Task: estimate the r2SCAN+SOC result for electrons in TaSe3 (P21/m) (remark: The undoped crystal's own electrons and holes change the coefficient by 10 μV/K or more up to 10²⁰ per cm³ at 300 K, up to 10²⁰ at 600 K and up to 10²¹ at 900 K, and the second set's often at heavier doping and lower temperature too. Those values, of which some even have their sign reversed, hang on the overlap, and on giving electrons and holes the same relaxation time. r2SCAN can close a real gap. HSE06 gives these bands no gap).
Answer: S at carrier concentration 1e+18 cm⁻³ and T = 900 K 17 μV/K, S at carrier concentration 1e+19 cm⁻³ and T = 900 K 16 μV/K and S at carrier concentration 1e+20 cm⁻³ and T = 900 K 9 μV/K

Task: estimate the r2SCAN+rVV10 result for Y10CsC4I18 (P-1).
Answer: energy above the convex hull 0.0 meV per atom, E_coh per atom 4.53 eV atom⁻¹, density 5.00 g/cm³ and formation energy per atom including spin-orbit coupling -1.452 eV atom⁻¹

Task: estimate the r2SCAN+rVV10 shifted to the HSE06 gap result for Pu2TlI6 (P-31m).
Answer: η_max of an ideal 0.5 μm thick solar cell (direct transitions only) 11.3 %

Q: What does DFT (r2SCAN) give for PtIr2V3 (P4/mmm)?
A: The electric field gradient (EFG) Vzz at iridium nuclei is 12.3 ×10²¹ V/m², the η of the EFG at Ir is 0.00, the magnitude of e²qQ/h at the Ir site is 243 MHz, the highest zero-field quadrupole resonance frequency of the Ir nuclei is 122 MHz, the electric field gradient (EFG) Vzz at platinum nuclei is 2.46 ×10²¹ V/m² and the η of the EFG at Pt is 0.00.

Q: What does DFT (r2SCAN) give for Al5Pt2Mg (Immm)?
A: The electric field gradient (EFG) Vzz at platinum nuclei is -21.5 ×10²¹ V/m² and the η of the EFG at Pt is 0.52.

Q: What does r2SCAN+U+rVV10 give for Ti3AtCl7 (P1)?
A: The average Bader volume of Ti is 10.5 Å^3, the average Bader volume of At is 42.6 Å^3 and the average Bader volume of Cl is 30.5 Å^3.

Q: What does r2SCAN+rVV10 with HSE06 band edges give for tantalum substituting for molybdenum in moly disulfide (MoS2) (P63/mmc) (under the most favorable growth conditions for the defect) (remark: further charges may be stable; The perfect crystal gains by a distortion that a defect or a carrier set off in another calculation, so it is probably unstable at 0 K, and these numbers are for the undistorted form)?
A: The defect formation energy of the +1 charge state for EF at the valence band edge is 0.63 eV, the defect formation energy of the 0 charge state for EF at the valence band edge is 0.28 eV and the defect formation energy of the -1 charge state for EF at the valence band edge is 0.74 eV.

Task: estimate the r2SCAN+rVV10 result for HfAuKTe3 (P21/m).
Answer: magnitude of e²qQ/h at the Au site 64.5 MHz, highest zero-field quadrupole resonance frequency of the Au nuclei 34.5 MHz and η of the EFG at Hf 0.18

Q: What does DFT (r2SCAN) give for the 197Au Mössbauer resonance in Au2Pd3La (P6/mmm)?
A: The quadrupole splitting ΔEQ of Au is -3.22 mm/s, the electric field gradient (EFG) Vzz at gold nuclei is -30.3 ×10²¹ V/m² and the η of the EFG at Au is 0.00.

Task: estimate the r2SCAN+SOC result for Y2MnZnC (P4/mmm).
Answer: orbital moment of Mn for c-axis magnetisation 0.006 Bohr magnetons and Mn orbital magnetic moment (spin quantization axis along a) 0.004 Bohr magnetons

Task: estimate the r2SCAN+SOC result for PtPd3Fe2 (Cmmm).
Answer: orbital moment of Fe for c-axis magnetisation 0.069 Bohr magnetons, orbital moment of Pt for c-axis magnetisation 0.099 Bohr magnetons, μ_orb of Fe (spins ∥ b) 0.050 Bohr magnetons and μ_orb of Pt (spins ∥ b) 0.101 Bohr magnetons

Q: What does DFT (r2SCAN) give for the 197Au Mössbauer resonance in AuLa2 (C2/m)?
A: The quadrupole splitting ΔEQ of Au is 2.41 mm/s, the electric field gradient (EFG) Vzz at gold nuclei is 22.1 ×10²¹ V/m² and the η of the EFG at Au is 0.43.

Task: estimate the r2SCAN with HSE06 band edges result for Cr on Zr's site in orthorhombic-I ZrO2 (Pbca) (in the growth that favours it most).
Answer: defect formation energy of the +1 charge state for EF at the valence band edge 0.21 eV

Task: estimate the DFT (r2SCAN) result for AuPtLa (Imm2).
Answer: electric field gradient (EFG) Vzz at platinum nuclei -26.5 ×10²¹ V/m², η of the EFG at Pt 0.86, electric field gradient (EFG) Vzz at gold nuclei 27.7 ×10²¹ V/m², η of the EFG at Au 0.88, magnitude of e²qQ/h at the Au site 366 MHz and highest zero-field quadrupole resonance frequency of the Au nuclei 205 MHz

Task: estimate the hybrid DFT (HSE06) result for F-43m SiGe(110) on F-43m AlP(110) (remark: not checked against measurements).
Answer: conduction band offset Ec(SiGe) − Ec(AlP) 0.26 eV

Q: What does DFT (r2SCAN) give for Co3Si (Pm-3m)?
A: The average spin moment per Co atom including induced moments is 1.5 Bohr magnetons.

Q: What does r2SCAN with HSE06 band edges give for aluminum substituting for germanium in diopside-type MgCaGe2O6 (under the most favorable growth conditions for the defect)?
A: The defect formation energy at mid-gap is 1.07 eV.

Task: estimate the r2SCAN+rVV10 with HSE06 band edges result for P63/mmc Dy(0001) on Pnma SnS(100) (remark: this method failed a lab check: a barrier's change between two metals on one substrate; 4f levels left out).
Answer: ΦBn 0.40 eV

Task: estimate the r2SCAN+rVV10 result for InPSeS3 (P1).
Answer: In RMS displacement per axis at 0 K 0.043 Å, P RMS displacement per axis at 0 K 0.048 Å, Se RMS displacement per axis at 0 K 0.048 Å and S RMS displacement per axis at 0 K 0.058 Å

Q: What does r2SCAN+SOC give for electrons in Pb2Bi2Se5 (P-3m1) (remark: The undoped crystal's own electrons and holes change the coefficient by 10 μV/K or more up to 10¹⁹ per cm³ at 600 K and up to 10¹⁹ at 900 K, and the second set's often at heavier doping and lower temperature too. Those values, of which some even have their sign reversed, hang on the gap, and on giving electrons and holes the same relaxation time. r2SCAN usually makes a gap too narrow. HSE06 gives these bands a gap of 0.30 eV)?
A: The S at carrier concentration 1e+18 cm⁻³ and T = 600 K is -26 μV/K.

Task: estimate the r2SCAN+SOC result for CuNi7Fe4 (P-1).
Answer: μ_orb of Cu (spins ∥ [0.08 1 −0.40]) 0.003 Bohr magnetons and μ_orb of Cu (spins ∥ [0.26 0.47 1]) 0.005 Bohr magnetons

Q: What does DFT (r2SCAN) give for In2AuSc (I4/mmm)?
A: The magnitude of e²qQ/h at the Au site is 50.0 MHz and the highest zero-field quadrupole resonance frequency of the Au nuclei is 25.0 MHz.

Q: What does DFT (r2SCAN) give for Ti3Te4 (P63/m)?
A: The asymptotic Curie temperature is -32 K.

Task: estimate the DFT (r2SCAN) result for AlMoHf (Amm2).
Answer: lowest volume plasmon energy Ep 18.89 eV